| Crystal | Symmetry | System | Method | Result |
|---|---|---|---|---|
| Mo2SSe2Te | No. 6 | +2% biaxial strain in the (001) plane | DFT-LDA | average volume per atom 20.4 A^3/atom |
| AuSbSn | No. 216 | - | PET-OMAD-S (machine-learned potential) | average volume per atom 25.5 A^3/atom |
| Co4Pd | No. 71 | - | r2SCAN meta-GGA | lowest zone-center optical phonon frequency (negative if imaginary) 115.3 cm-1 |
| KNaCd2As2 | P4mm | - | HISS+SOC | average volume per atom 25.9 A^3/atom |
| Mo2V3 | No. 166 | -0.75% uniaxial strain along [0001] | HSE06 hybrid DFT | theoretical E_gap 0.00 eV |
| SrYAuSeTe2 | Cmcm | - | DFT (PBEsol) | reciprocal of the direction-averaged inverse hole effective mass 0.223 m_0; modulus of rigidity (Hill average) 25.18 GPa; Hill Young's modulus EH 64.57 GPa; Voigt-Reuss-Hill Poisson ratio ν_VRH 0.282; isotropic aggregate VP 3.400 km/s; transverse elastic wave velocity in the polycrystal 1.874 km/s |
| SiS2 | Pna21 | +0.75% biaxial strain in the (001) plane | HSE06 hybrid DFT | theoretical E_gap 4.18 eV |
| MgPt2SrTi | No. 119 | - | HSE06 hybrid DFT | lowest zone-center optical phonon frequency (negative if imaginary) 98.51 cm-1 |